DFT results

substitutional Ag on the Sc site at the Σ5 (210)[001] symmetric tilt grain boundary in L1₂-ordered Al₃Sc (solute coverage of one atom per 1.12 nm²) was studied in r2SCAN meta-GGA (remark: not checked against measurements; the solute relaxes over 1 Å off that site), where its solute binding energy at the most stable site relative to a substitutional site in bulk Al₃Sc, negative if bound equals -1.06 eV.

Within r2SCAN meta-GGA, substitutional S on the Sc site at the Al₃Sc(111)/Ti(0001) coincidence interface (Γ = 1/0.87 atoms/nm², 1:4 interface supercell, twisted by 0°, Ti lattice strained -1.6% and -1.6%) (remark: not checked against measurements; an idealized interface, with no sites tried inside the Ti) is found to have a solute binding energy at the most stable site relative to a substitutional site in bulk Al₃Sc, negative if bound of -2.55 eV.

Within r2SCAN meta-GGA, substitutional P on Al sites at the Al₃Sc(111)/TaN(0001) interface (WC-type TaN, Ta-terminated) (0.87 nm² of interface per solute atom, surface cell ratio 1:4, relative rotation 0°, residual TaN strain -1.6% / -1.6%) (remark: not checked against measurements; an idealized interface, with no sites tried inside the TaN) is found to have a solute binding energy at the most stable site relative to a substitutional site in bulk Al₃Sc, negative if bound of -0.44 eV.

P_Sc substitutional defect at the coincidence-site interface of Al₃Sc(111) and TiN(111), the latter Ti-terminated (solute on an Sc site, 3.0 Å from the interface, 0.87 nm²/solute, 1:4 matched surface cells, rotated 0°, TiN strained by -3.4%/-3.4%) was studied in r2SCAN meta-GGA (remark: not checked against measurements; an idealized interface, with no sites tried inside the TiN; the solute relaxes over 1 Å off that site), where its segregation energy from substitutional solution in the Al₃Sc bulk (negative when the solute is bound) equals -0.16 eV.